Computed values

the reaction CH3OH* → CH3* + OH* on Ru(0001) precovered with 1.9 (EtCp) per nm² (1.59 nm² of surface per periodic cell) was studied in r2SCAN+rVV10//rev-vdW-DF2 (remark: the same calculation in rev-vdW-DF2 missed its lab check on clean surfaces' barriers; a structure isn't fully relaxed), where its activation barrier from the adsorbed reactant equals 1.29 eV, its reverse activation barrier from the separately adsorbed products equals 2.34 eV and its energy of the transition state relative to the gas-phase reactant equals 0.67 eV.
Within r2SCAN+rVV10//rev-vdW-DF2, cyclo[CH(O)CH₂CH₂CHCHCH]* → chd* + O* on Mo(110) (chd: 1,3-cyclohexadiene) (remark: the same calculation in rev-vdW-DF2 missed its lab check) is found to have an activation barrier from the adsorbed reactant of 0.39 eV.